Zn₃MgS₄ (P4̄3m), substrate: Si(001) by r²SCAN+rVV10 -> in-plane strain for the best simple epitaxial match to the silicon (001) substrate 0.1 %, lattice mismatch strain on Si(001) (best symmetry-preserving match) 0.1 %, ε_misfit for the best simple lattice match to Si(001) without symmetry breaking 0.1 %, MCIA on the silicon (001) substrate for mismatch up to 2% 30 Å²